First-principles data

| crystal | space group | system | functional | remark | result |
|---|---|---|---|---|---|
| Si | Fd-3m, No. 227 | under a constant hydrostatic pressure of 8 GPa, in tension along [111], other stresses relaxed, stress and strain counted from the hydrostatic state | r²SCAN | - | strain enthalpy at 15% tensile strain 247.8 meV per atom; strain enthalpy at 17.5% tensile strain 325.0 meV per atom; strain enthalpy at 20% tensile strain 405.3 meV per atom; strain enthalpy at 22.5% tensile strain 486.2 meV per atom; strain enthalpy at 25% tensile strain 565.9 meV per atom; strain enthalpy at 27.5% tensile strain 643.2 meV per atom |
| adsorbate-free Si(001)-(2×1) | - | reaction SiH3Cl(g) → SiH2Cl* + H* (dissociative adsorption) at neighbouring atoms of two dimers in one row (bare Ge and bare Ge), 2.36 nm² cell | rev-vdW-DF2//r2SCAN+rVV10 | not checked against measurements | adsorption energy before reaction (negative if bound) -0.36 eV |
| amorphous InGaZnO4 quenched at 3 K/ps | - | O atom (bonded to 1 In, 2 Ga and 1 Zn; to 1 In, 1 Ga and 1 Zn without the defect; 2.77 Å from the defect) at interstitial H (charge -1; as a hydroxyl; nearest metals Zn at 2.5 Å, Zn at 2.6 Å, Ga at 2.7 Å, Zn at 2.8 Å and Ga at 3.2 Å) | HSE06 on r2SCAN geometries | such values missed their lab check; a learned potential made the glass; metals trap two of the electrons, and in HSE06 such forms are almost never as stable as charge +1; includes a lasting rearrangement of the glass | electric quadrupole coupling constant C_Q of the O-17 nucleus -2.45 MHz |
| free-standing (001) slab of monoclinic (P21/c) ZrO2 with 6 cation layers | - | with 2 × (O added as a peroxide) on each face per 27 Å² cell | r2SCAN+rVV10 | not checked against measurements | Δd_1,2/d_bulk (cation layers counted from the surface, average of both surfaces) 1.1 %; Δd_2,3/d_bulk (cation layers counted from the surface, average of both surfaces) 1.3 %; Δd_3,4/d_bulk (cation layers counted from the surface, average of both surfaces) 1.2 % |
| aqueous [Cu(NO3)2(H2O)4] complex | - | octahedral, doublet, ligand bound by 2 O; ligand, in any protonation state: nitrate | B3LYP-D4/C-PCM with no outer waters | - | Cu–ligand bond length (O donor) 2.055 Å; shortest copper–water bond length 2.001 Å; maximum Cu–O(water) bond length 2.329 Å |
| Ta(CH3)3Cl2* → Ta(CH3)3Cl* + Cl* on the Si-terminated TaSi2(10-12) surface | - | - | rev-vdW-DF2 | this method puts whole depositions too far uphill | reaction energy relative to isolated adsorbed species, without coadsorbate interactions -0.13 eV |
| gas-phase abstraction Ru(acac)2(CO)2 + H → Ru(CH3C(O)CHC(CH2)O)(acac)(CO)2 + H2 | - | acac: acetylacetonate | ωB97X-D3(BJ) | - | Hirshfeld charge of Ru in the first product 0.45 e; internuclear distance R(H–H) of the bond created in the second product 0.76 Å; H–H Mayer bond order (newly formed bond, second product) 1.00 |
| InN | P63mc | Bi on N's site at the I2 stacking fault on (0001), charge 0 | r²SCAN | - | QTAIM charge of Bi in the site adjacent to the fault plane -0.69 e; nearest-neighbour distance of Bi at the site closest to the fault plane 2.663 Å; net atomic charge of Bi from Bader analysis, far from the fault -0.74 e; dNN(Bi) far from the fault 2.666 Å; ΔV_rel at a site remote from the fault plane 28.1 Å3 |